formula	space group	functional	mean distance from Co to its 8 nearest neighbours [Å]
TiWCo$_{5}$RuAl$_{4}$	Pmmm, #47	r2SCAN	2.525
Ti$_{3}$Co$_{3}$RuAl	C222$_{1}$, #20	r2SCAN	2.577